Computed values

Zr$_{2}$Hf$_{3}$Se$_{10}$, neutral antisite Hf on the Zr sublattice (Hf$_\text{Zr}$) in a sheet, 30-atom cell
functional: HSEsol
computed widest gap in the density of states around E$_{F}$: 1.037 eV
computed energy gap between occupied and unoccupied states: 1.037 eV

orthorhombic InAu$_{2}$ (Cmc2$_{1}$)
functional: PET-OMAD-S (machine-learned potential)
Voigt–Reuss–Hill shear modulus: 22.91 GPa
Young's modulus (Voigt–Reuss–Hill average): 64.03 GPa
Poisson's ratio (Voigt–Reuss–Hill average): 0.398
polycrystalline P-wave velocity: 3.018 km s⁻¹
v$_{t}$ (polycrystal): 1.245 km s⁻¹
Debye characteristic temperature from elastic data: 157.1 K

TlHgInBr3Cl3 (P1)
functional: HSE06 hybrid DFT
computed bandgap energy: 3.59 eV

monoclinic Sr$_{2}$ZnNBi (P2$_{1}$/m), Se substitutional on Bi (Se$_\text{Bi}$), 1 in 6
functional: DFT-LDA
remark: doubtful
net spin magnetization integrated over the cell: 0.004 μ_B
maximum local spin moment: 0.000 μ_B

monoclinic Pt$_{2}$Se$_{3}$Te (C2/m), Cr substitutional on Pt (Cr$_\text{Pt}$) (next to 5 Se and 1 Te), 1 in 12
functional: HSE12
net spin magnetization integrated over the cell: 2.822 μ_B
maximum local spin moment: 3.167 μ_B

orthorhombic GaYMgS$_{4}$ (Imma), neutral antisite Mg on the Ga sublattice (Mg$_\text{Ga}$), 28-atom cell
functional: LDA (VWN)
remark: doubtful
net spin magnetization integrated over the cell: 0.000 μ_B
maximum local spin moment: 0.000 μ_B

orthorhombic Mo$_{5}$B$_{2}$P (Fmmm), Ga substitutional on B (Ga$_\text{B}$), 1 in 8
functional: DFT (PBEsol)
substitution energy E$_{sub}$: 2.39 eV

ZrS$_{2}$, Se substitutional on S (Se$_\text{S}$) in a sheet, 3.12% Se
functional: HSE06 hybrid DFT
conduction band minimum below the vacuum level: 5.07 eV

tetragonal ZnAu$_{9}$Mg$_{2}$ (P4/mmm), neutral Mg monovacancy (V$_\text{Mg}$), 24-atom cell
functional: r2SCAN meta-GGA
mean radial displacement of the defect's first coordination shell (positive outward): -0.031 Å
maximum change in position of a host atom: 0.075 Å

trigonal TaHfCN(11$\bar{2}$0) (P3m1), 6.2 Å film
functional: DFT (PBEsol)
surface energy γ: 3.37 J/m2

Zr2MnIr2NiAl2 (P-4m2), neutral Ir vacancy (site 1 of 2), 32-atom cell, from the pure elements
functional: DFT (PBEsol)
formation enthalpy: 2.48 eV

orthorhombic Hg$_{2}$MgS$_{3}$(010) (Imm2), 18.4 Å film
functional: DFT-LDA
surface energy γ: 0.38 J/m2

tetragonal SnZnSb$_{2}$ (I$\bar{4}$2d), Mn substitutional on Sn (Mn$_\text{Sn}$), 25% Mn
functional: r2SCAN meta-GGA
remark: doubtful: the moment doesn't fit the electron count, so bands are partly filled on this k-mesh
net spin magnetization integrated over the cell: 3.642 μ_B
maximum local spin moment: 4.162 μ_B

tetragonal Cu$_{5}$YLa$_{4}$ (P4/mmm), K substitutional on La (K$_\text{La}$) (14-fold site), 12.5% K
functional: r²SCAN+rVV10
DOS near E$_{F}$ (about ±0.4 eV): 0.831 states/eV per atom

CeS2 (P4/nmm), I substituting for S (8-fold site), 1 in 16
functional: DFT (PBEsol)
cell parameter a: 4.057 Å
cell length c: 7.609 Å
average distance from the dopant site to its 8 nearest neighbors: 2.978 Å
per-atom volume change ΔV/V$_{0}$: 3.613 %

orthorhombic Sn$_{2}$In$_{3}$Ni$_{5}$(110) (Cmcm), 7.9 Å film
functional: DFT (PBEsol)
surface energy γ: 1.48 J/m2

triclinic SnCdO$_{2}$ (P1), neutral Sn monovacancy (V$_\text{Sn}$) (site 1 of 3), 24-atom cell, from the pure elements
functional: r²SCAN+D3(BJ)
formation enthalpy: 6.02 eV

Sn6AsTe3S2 (C2/m), (010) surface, 6.4 Å film
functional: r2SCAN meta-GGA
work function φ: 4.45 eV

orthorhombic InCuTe$_{2}$ (Pmn2$_{1}$), neutral antisite Cu on the Te sublattice (Cu$_\text{Te}$) (next to 3 Cu and 1 In), 32-atom cell, from the pure elements
functional: r2SCAN meta-GGA
remark: doubtful: a label or description may not fit the structure that was computed
formation enthalpy: 2.05 eV

trigonal SnZrHf$_{2}$Se$_{8}$ (P3m1), Sb substitutional on Se (Sb$_\text{Se}$) (site 2 of 8), 1 in 24
functional: vdW-DF2
remark: doubtful
substitution energy E$_{sub}$: 2.35 eV

tetragonal Al$_{5}$Ni(110) (P4/mmm), 3.9 Å film
functional: r²SCAN+rVV10
remark: doubtful
DOS near E$_{F}$ (about ±0.2 eV): 0.403 states/eV per atom

monoclinic Zn$_{5}$SeTe$_{4}$(010) (Cm), 4.2 Å film
functional: BEEF-vdW
VBM depth below vacuum: 5.66 eV

V4GaC3 (P63/mmc), S substituting for C (site 1 of 2), 16.7% S
functional: HSE12s
DOS near E$_{F}$ (about ±0.4 eV): 0.416 states/eV per atom

tetragonal MgRbSb (P4/nmm)
functional: TM
remark: doubtful: it includes the strain energy of another functional's geometry
formation energy: -0.59 eV per atom

trigonal RhZrAs (P31m), neutral interstitial H atom (H$_\text{i}$), 27-atom cell, from the pure elements
functional: r²SCAN+SOC
remark: doubtful: it includes the strain energy of another functional's geometry
formation enthalpy: 0.62 eV

trigonal Ga$_{4}$B$_{2}$As$_{5}$Sb (P3m1), neutral B monovacancy (V$_\text{B}$) (site 1 of 2), 36-atom cell
functional: DFT (PBEsol)
remark: doubtful: the moment doesn't fit the electron count, so bands are partly filled on this k-mesh
net spin magnetization integrated over the cell: 0.898 μ_B
maximum local spin moment: 0.049 μ_B

Mn2Co2Ni2Au2N (Fmmm)
functional: HSE06 hybrid DFT
magnetic moment: 1.46 μB per atom

orthorhombic MgBa$_{2}$P$_{2}$ (Cmc2$_{1}$), neutral P monovacancy (V$_\text{P}$) (8-fold site), 30-atom cell
functional: DFT (PBEsol)
remark: doubtful
net spin magnetization integrated over the cell: 0.499 μ_B
maximum local spin moment: 0.030 μ_B

tetragonal NiMnN$_{2}$ (I$\bar{4}$2d), Fe substitutional on Ni (Fe$_\text{Ni}$), 1 in 8
functional: optB88-vdW
DOS near E$_{F}$ (about ±0.4 eV): 0.706 states/eV per atom

Li2SrSiO4 (I-42m), neutral Si vacancy, 32-atom cell
functional: WC
net spin magnetization integrated over the cell: 4 μ_B
maximum local spin moment: 0.880 μ_B

Al$_{2}$FeMn, thin (110)-oriented layer, about 8 Å thick
functional: BEEF-vdW
DOS near E$_{F}$ (about ±0.2 eV): 0.713 states/eV per atom
DOS spin polarization near E$_{F}$: -41.77 %
maximum local spin moment: 2.899 μ_B

tetragonal GeSi$_{7}$ (P$\bar{4}$m2), neutral Ge monovacancy (V$_\text{Ge}$), 64-atom cell
functional: DFT-LDA
computed energy gap between occupied and unoccupied states: 0.000 eV